compound  system  functional  remark  result
amorphous Ga-Zn oxide (Ga:Zn = 5:1)  O atom (bonded to 3 Ga at 1.86 to 1.93 Å) (the 3rd highest in coupling of 3 such), defect-free, quenched sample 1  r2SCAN  such values missed their lab check; a learned potential made the glass  quadrupole coupling C_Q of ¹⁷O 4.84 MHz; field-gradient asymmetry η 0.50
the reaction AlF2I* → AlFI* + F* on Al/Rh-terminated RhAl(110)  -  rev-vdW-DF2  this method missed its lab check; a pose with a barely broken bond is lower  activation barrier from the adsorbed reactant 0.60 eV
cubic diamond (C)  Ru_i center  G₀W₀@r2SCAN + r2SCAN relaxation energies  a lower state may be missing; not converged with the cell's size; less sure for a partly filled d or f shell; an unsure finite-size correction; the host's gap may be too narrow; not checked against measurements  transition level above valence band (+2/+1) 1.36 eV
α-quartz SiO2  nearest-neighbor P_Si–P_Si pair, charge +1, spin 1/2, about C1 symmetry, nucleus: P with 4 O at 1.56 to 1.93 Å, part of the defect and with the most spin  PBEsol on HSE06 geometries  this charge is never the stable one  net spin on the atom (in its Voronoi cell) 0.508 electrons